Q: What does r²SCAN give for an O atom (neighbours Ga at 1.93 Å (which has 4 O), Zn at 1.95 Å (4 O), In at 2.14 Å (6 O); 2.53 Å from the defect) at an O vacancy holding one H (charge -1; as H on metal; the missing O was bonded to 1 In, 1 Ga and 1 Zn; nearest metals Zn at 1.5 Å, Ga at 1.8 Å, In at 2.0 Å, Ga at 2.7 Å and Zn at 3.5 Å) in amorphous phase of In-Ga-Zn-O with 2:1:1 cation stoichiometry (remark: such values missed their lab check; a learned potential made the glass; the structure isn't a minimum in HSE06; it may ionize in a larger cell; metals trap two of the electrons, and in HSE06 such forms are almost never as stable as charge +1)?
A: The ¹⁷O C_Q is 4.20 MHz and the quadrupolar asymmetry is 0.34.

Q: What does HSE06 on r2SCAN geometries give for an O atom (bonded to 1 Ga and 3 Zn; 3.87 Å from the defect) at an O vacancy holding one H (charge +1; as H on metal; the missing O was bonded to 1 Ga and 3 Zn; nearest metals Zn at 1.9 Å, Ga at 2.0 Å, Zn at 2.0 Å, Zn at 2.4 Å and Zn at 3.1 Å) in amorphous Ga-Zn mixed oxide with a molar Ga-to-Zn ratio of 1:5 (remark: such values missed their lab check; a learned potential made the glass)?
A: The ¹⁷O C_Q is 2.92 MHz.

Task: estimate the HSE06 on r2SCAN geometries result for an O atom (bonded to 3 Ga; 2.80 Å from the defect) at an O vacancy with one H 3.6 Å away (charge -1; as H on metal; the missing O was bonded to 2 Ga and 1 Zn; the metals nearest to the vacant site are Ga at 1.5 Å, Ga at 1.6 Å, Zn at 2.1 Å, Ga at 3.2 Å and Ga at 3.2 Å) in amorphous Ga-Zn mixed oxide with a molar Ga-to-Zn ratio of 2:1 (remark: such values missed their lab check; a learned potential made the glass; metals trap two of the electrons; includes a lasting rearrangement of the glass).
Answer: ¹⁷O C_Q 5.97 MHz

Q: What does LAK on r2SCAN geometries give for an O atom (bonded to 3 Ga at 1.84 to 2.00 Å) (the highest in coupling of 3 such) in Ga2O3 in the amorphous phase (defect-free, melt-quenched sample 6) (remark: such values missed their lab check; a learned potential made the glass)?
A: The ¹⁷O C_Q is 5.87 MHz.